{"formula": "As1 Ga1", "case": "(Vac_Ga + O_As) complex, charge 0, spin 1, about Cs symmetry, nucleus: As with 3 Ga at 2.44 to 2.47 Å, 3.61 Å from the atom with the most spin", "xc": "DD-PBE0 on HSE06 geometries", "remark": "the isotropic part lacks core polarization", "⁷⁵As isotropic hfcc [MHz]": 212, "axial hyperfine interaction parameter b for ⁷⁵As (where A∥ = a + 2b) [MHz]": 48.7}